First-principles data

an isolated pair of neutral Li and B atoms, lowest electronic state found, relative to the separate atoms
functional: scalar-relativistic r²SCAN
remark: not checked against measurements
E_int at R = 0.05 Å: 3294.3 eV
E_int at R = 0.07 Å: 2136.3 eV
E_int at R = 0.1 Å: 1313.6 eV
E_int at R = 0.125 Å: 953.8 eV
E_int at R = 0.15 Å: 726.0 eV
E_int at R = 0.2 Å: 457.1 eV

an isolated pair of neutral Sc and Cr atoms, lowest electronic state found, relative to the separate atoms
functional: scalar-relativistic PBE0
remark: not checked against measurements
E_int at R = 1.1 Å: 37.32 eV
E_int at R = 1.2 Å: 22.45 eV
E_int at R = 1.3 Å: 13.23 eV
E_int at R = 1.4 Å: 7.304 eV
E_int at R = 1.5 Å: 3.883 eV
E_int at R = 1.6 Å: 2.029 eV

Si + Si system (two neutral atoms in free space), state: lowest found, energy reference: free atoms
functional: scalar-relativistic LDA
remark: not checked against measurements
E_int at R = 0.9 Å: 73.80 eV
E_int at R = 1 Å: 49.29 eV
E_int at R = 1.1 Å: 33.07 eV
E_int at R = 1.2 Å: 21.69 eV
E_int at R = 1.3 Å: 13.44 eV
E_int at R = 1.4 Å: 7.476 eV

isolated neutral S–Co diatomic system, state: lowest found, energy reference: free atoms
functional: scalar-relativistic ωB97M-V
remark: not checked against measurements
E_int at R = 1.8 Å: -2.824 eV

isolated neutral Cd–Tl diatomic system, state: lowest found, energy reference: free atoms
functional: scalar-relativistic ωB97M-V
remark: not checked against measurements; lacks spin-orbit coupling, which matters here
E_int at R = 1.2 Å: 143.8 eV
E_int at R = 1.3 Å: 94.47 eV
E_int at R = 1.4 Å: 62.16 eV
E_int at R = 1.5 Å: 41.18 eV
E_int at R = 1.6 Å: 27.22 eV
E_int at R = 1.8 Å: 11.90 eV

isolated neutral Li–Ga diatomic system, state: lowest found, energy reference: free atoms
functional: scalar-relativistic LDA
remark: not checked against measurements
E_int at R = 0.7 Å: 74.15 eV
E_int at R = 0.8 Å: 45.33 eV
E_int at R = 0.9 Å: 28.78 eV
E_int at R = 1 Å: 18.95 eV
E_int at R = 1.1 Å: 12.82 eV
E_int at R = 1.2 Å: 8.791 eV

an isolated pair of neutral Cd and Sb atoms, lowest electronic state found, relative to the separate atoms
functional: scalar-relativistic LDA
remark: not checked against measurements
E_int at R = 2.4 Å: -0.284 eV
E_int at R = 2.6 Å: -0.438 eV
E_int at R = 2.8 Å: -0.575 eV

isolated neutral Fe–Kr diatomic system, state: lowest found, energy reference: free atoms
functional: scalar-relativistic LDA
remark: not checked against measurements
E_int at R = 0.6 Å: 851.6 eV
E_int at R = 0.7 Å: 500.0 eV
E_int at R = 0.8 Å: 296.4 eV
E_int at R = 0.9 Å: 176.0 eV
E_int at R = 1 Å: 109.2 eV
E_int at R = 1.1 Å: 68.67 eV